Calculated properties

Task: estimate the HSE06@PBE result for Sb3GaSeS3Te2 [Cm].
Answer: calculated direct gap E_g,dir 0.847 eV

Task: estimate the PET-OMAD-S (machine-learned potential) result for a 2D sheet of PtPI [P3m1] (1L) (remark: doubtful: it includes the strain energy of another functional's geometry).
Answer: heat of formation -0.11 eV atom⁻¹

Q: What does revPBE+D3 give for Na9SbP2 [Immm]?
A: The bulk modulus K is 20 GPa.

Q: What does DFT-PBE give for an I_{Te} center (site 2 of 2) in Ga2OSTe [Imm2] (substituted fraction x = 1/6) (remark: doubtful: it includes the strain energy of another functional's geometry)?
A: The energy of substitution is 0.96 eV.

Q: What does PBE+D4 give for the (100) surface plane of Cd3Hg2Te5 [I-4m2] (film thickness 9.2 Å)?
A: The calculated band gap E_g is 1.20 eV.

Task: estimate the DFT-PBE result for the (11-20) surface plane of SnCSi6 [R3m] (film thickness 3.8 Å).
Answer: IP 4.67 eV

Task: estimate the DFT-PBE result for the (110) surface plane of rock-salt MnO (film thickness 6.3 Å) (remark: not the ground state).
Answer: net spin moment 2.43 μ_B/atom

Q: What does WC give for Ge3Sn [C2/m]?
A: The calculated band gap E_g is 0.00 eV.